compound & space group & case & method & result & observed \\
\hline
orthorhombic PtPdSe$_2$(011) & Pmmm & - & r²SCAN & work function Φ 5.38 eV & - \\
triclinic CuAg$_3$Si$_2$Te$_6$(011) & P1 & - & r²SCAN+rVV10 & surface energy σ 0.40 J/m2 & - \\
tetragonal MoTiGeSi$_3$ & P4mm & - & r²SCAN & ΔE$_f$ -0.35 eV atom⁻¹ & - \\
trigonal WSc$_2$O$_6$ & P321 & - & r²SCANh & total (electronic + ionic) dielectric constant 26.4 & - \\
orthorhombic SrSbO$_2$Br & Cmcm & - & r²SCAN & total magnetic moment per atom 0.00 μ_B/atom & - \\
cubic Al$_3$Zr$_3$N & Fd$\bar{3}$m & - & r²SCAN & atomic volume 16.5 Å³/atom & - \\
T12-Si & - & - & r²SCANh & calculated energy band gap 1.41 eV & Si (adamantine, Fd-3m): band gap = 1.12 eV (300 K) \\
Sc3ZnB5 & Cmcm & - & r²SCAN & ΔE$_f$ -0.77 eV atom⁻¹ & - \\
NaSbSe2 & P3112 & - & r²SCAN+rVV10 & atomic volume 25.4 Å³/atom & - \\
hexagonal GaZn$_2$O$_2$N(10$\bar{1}$0) & P6$_3$mc & - & r²SCAN & surface energy σ 1.44 J/m2 & - \\
hexagonal Hg$_5$Ba(10$\bar{1}$2) & P6/mmm & - & r²SCAN & work function Φ 3.25 eV & - \\
orthorhombic CdSbAs & I2$_1$2$_1$2$_1$ & temperature: 900, bands: hse06, carriers: holes, doping: 19 & r²SCAN's bands fitted to HSE06's (with spin-orbit coupling) & HSE06+SOC band gap of the bands used 0.45 eV & - \\